Computed values

At the HSE06 hybrid DFT level, rhombohedral BaHgAsH in R3m, no. 160 shows a mean atomic volume of 37.8 Å³ per atom.

At the r2SCAN meta-GGA level, tetragonal Ga₄GeS₄ in I-4, no. 82 shows a net spin moment of 0.00 μB per atom.

At the r²SCAN+rVV10 with independent particles and HSE06's gap level, rhombohedral Li₄SrSb₂ in R-3m, no. 166 shows an ε∞ (IPA) of 8.12, a spread of the absorption onset energy E_onset between polarisations of 0.07 eV, a theoretical maximum solar cell efficiency for a film 500 nm thick of 6.8 % and an absorption coefficient at 589 nm of 0.03 per μm.

At the an optimally tuned hybrid (PBE-based) level, tetragonal La₂O₂Te in I4/mmm, no. 139 shows a tuned fraction of short-range exact exchange of 32.2 % and a Wannier spread Ω of the orbital used for tuning of 3.34 Å².

At the phonons alone in PBEsol, at 300 K level, hexagonal Cu₃In₂Ga in P6/mmm, no. 191 shows an electron mean free path λ (300 K) of 13.9 nm.

According to r2SCAN meta-GGA, SrLa4Ti4O15 in P321 has a bulk elastic modulus of 168 GPa.

According to r2SCAN meta-GGA, trigonal Tl₂SrTe₂ in P-3m1, no. 164 has a mean atomic volume of 38.9 Å³ per atom.

At the r2SCAN meta-GGA level, rhombohedral Pt₄In₄Al in R-3m, no. 166 shows a mean atomic volume of 18.4 Å³ per atom.

At the G0W0@r²SCAN (with r²SCAN's spin-orbit coupling added) level, monoclinic RbBiS₂ in C2/c, no. 15 shows a theoretical minimum direct band gap (G0W0+SOC) of 2.55 eV and a theoretical G0W0+SOC direct–fundamental gap difference of 0.00 eV.

Experimentally, Na2Ti3O7 (P21/m) has an optical gap of 3.7 eV (pristine, undoped, UV-vis diffuse reflectance). According to HSE06 hybrid DFT, monoclinic Na₂Ti₃O₇ in P2₁/m, no. 11 has a theoretical bandgap energy of 4.83 eV.

At the r²SCAN+rVV10 with independent particles and HSE06's gap level, orthorhombic SrInPO₄ in Pnma, no. 62 shows an ε∞ (IPA) of 3.95, a reciprocal dispersive power of 17.1, a spread of the absorption onset energy E_onset between polarisations of 0.15 eV and an absorption coefficient at 589 nm of 0.00 per μm.

At the r²SCAN+rVV10 level, trigonal NaSc(SO₄)₂ in P3, no. 143 shows a mean atomic volume of 14.6 Å³ per atom.

According to PBEsol, from the optical spectrum, tetragonal Y₅Se₄ in I4/m, no. 87 (wavelength: 633, thickness: 10) has a ħω_p (Drude) of 3.33 eV.

According to r²SCAN+rVV10, rock-salt CaS has a net spin moment of 0.00 μB per atom.

According to QSGW with the vertex, Tl4BSe3Br in R3m has a QP energy gap at the vertex-corrected QSGW level of 2.43 eV and a minimum direct band gap from QSGW with vertex corrections of 2.81 eV.

At the r2SCAN meta-GGA level, KSnF3 in Pnma shows a formation energy of -2.69 eV per atom.